Calculated properties

Crystal & Space group & Theory & Result \\
\hline
RaAu & Pnma & r2SCAN meta-GGA & λ⟨ω²⟩ 11 meV²; logarithmic average phonon frequency ω_log in r2SCAN 5.5 meV \\
Sc₃Rh₄Al & P4/nmm & r2SCAN meta-GGA & λ⟨ω²⟩ 49 meV²; α²F-weighted log-average phonon energy from r2SCAN, including any correction for SOC 18.9 meV \\